Computed values

acid hydrolysis of the Si–F bond in Si(SiH<sub>3</sub>)<sub>3</sub>–F (a cluster model of halogen-etched silicon) by H<sub>3</sub>O⁺ in aqueous solution, associative attack at 1 molar etchant, with 4 more water molecules included explicitly
functional: PBE0-D3(BJ)/SMD//B3LYP-D4
remark: this method missed its lab check; the change with temperature is unreliable; rough, as its top isn't a saddle; probably too high, as the hydronium must stay beside the bond
log₁₀(k<sub>TST</sub>/s⁻¹) per bond (80 °C, [etchant] = 1 M): 0.2
log₁₀(k<sub>TST</sub>/s⁻¹) per bond (160 °C, [etchant] = 1 M): 1.2

CH<sub>3</sub>CH<sub>2</sub>CH<sub>2</sub>* → CH<sub>3</sub>CH<sub>2</sub>CH* + H*, Al/Cu-terminated θ-CuAl<sub>2</sub>(101)
functional: harmonic transition-state theory on r2SCAN+rVV10//rev-vdW-DF2
remark: the same calculation in rev-vdW-DF2 missed its lab check on barriers
log10(k<sub>1</sub>/s⁻¹), forward step, T = 200 °C: 0.8
log10(k<sub>1</sub>/s⁻¹), forward step, T = 300 °C: 2.9
log10(k<sub>1</sub>/s⁻¹), forward step, T = 400 °C: 4.4
300 °C reverse rate constant per site at unit coverages, log10(k/s⁻¹): 6.4

amorphous 1:4:1 indium-gallium-zinc oxide, Zn atom (bonded to 4 O; 3.86 Å from the defect) at an O vacancy (charge +2; the missing O was bonded to 1 In, 1 Ga and 1 Zn; nearest metals Ga at 2.4 Å, Zn at 2.6 Å, In at 2.6 Å, Ga at 2.8 Å and Ga at 2.9 Å)
functional: LAK on r2SCAN geometries
remark: such values missed their lab check; a learned potential made the glass
⁶⁷Zn quadrupole coupling constant (C_Q): 43.2 MHz

interstitial F at the coincidence interface of Al3Sc(111) with Si-terminated 3C-SiC(111), interfacial solute density of one atom per 1.16 nm², 4:13 surface cells in coincidence at 13.9°, SiC side strained by 4.1% and 4.1%
functional: DFT (r2SCAN)
remark: not checked against measurements; an idealized interface, with no sites tried inside the SiC
E<sub>seg</sub> at the most stable site, relative to a bulk Al<sub>3</sub>Sc interstitial site (negative = bound): -1.10 eV

V_O with 2 added H near the a-La<sub>2</sub>O<sub>3</sub>/a-SiO<sub>2</sub> interface, at a depth of 0.5 Å in amorphous La<sub>2</sub>O<sub>3</sub> from interface 1
functional: DFT (r2SCAN)
remark: one site in one model; a nearby site is lower; a lower state of another sort isn't counted; includes a wider rearrangement of the stack; a lower structure may be missing; the passivant doesn't stay bonded at the defect; an unsure charge correction; not checked against measurements
energy gained by binding 2 separate interstitial H atoms from 3.5 Å into a-SiO<sub>2</sub> (positive if bound), E<sub>F</sub> at the top of the a-La<sub>2</sub>O<sub>3</sub> valence band: 1.16 eV

Zr monomer on Nb(110)
functional: transition-state theory on PBEsol with r2SCAN+rVV10's prefactor
remark: the same calculation in r2SCAN+rVV10 missed its lab check on barriers; only a scale, as the barrier is under 3 kT
rate constant k<sub>hop</sub>(400 °C) per path, easiest direction: 8e+10 s⁻¹

monoclinic ZrO2 in P21/c, C on O's site next to La on Zr's site, charge +3, at a 3-fold site of O, C1 symmetry, local vibrational mode: the highest of 3
functional: DFT (r2SCAN)
remark: the structure may be metastable in r2SCAN
fractional contribution of the defect's carbon atom to the kinetic energy of the mode: 0.59
proportion of the vibrational mode's kinetic energy carried by an O neighbour 1.31 Å away from the C of the defect (greater share of 2 such neighbours): 0.21
kinetic energy distribution (KED) fraction for the more weakly contributing of 2 O atoms located 1.31 Å from the defect C: 0.20

SiO<sub>2</sub>/Si<sub>0.75</sub>Ge<sub>0.25</sub>(110) system with the in-plane lattice parameter fixed to that of Si, Si dangling bond (backed by three Si, a centre of the Pb family) with added F (charge 0; 0.1 Å into the Si0.75Ge0.25 from the interface; nearest its centre are F at 0.8 Å, Si at 0.8 Å and Si at 2.6 Å) in a stack
functional: PBEsol on HSE06 geometries
remark: atoms' shifts narrowly missed their lab check; one small model of the interface
initial-state shift in the 2p binding energy of one silicon atom caused by the defect centered 4.0 Å away: -0.05 eV
initial-state shift in the 2p binding energy of one silicon atom caused by the defect centered 4.4 Å away: 0.01 eV
initial-state shift in the 2p binding energy of one germanium atom caused by the defect centered 4.4 Å away: 0.03 eV